First-principles data

With MACE-MPA-0 (machine-learned potential), we obtain for a (1 0 0)-oriented Sr2TiSnO6 surface (I4/m) (5.6 Å film) a surface energy per unit area of 0.9 J/m².

Calculations on the (110) surface of zinc-blende InSb (F-43m) (11.5 Å film) with PBE (remark: doubtful: it includes the strain energy of another functional's geometry) yield a surface energy per unit area of 0.4 J/m².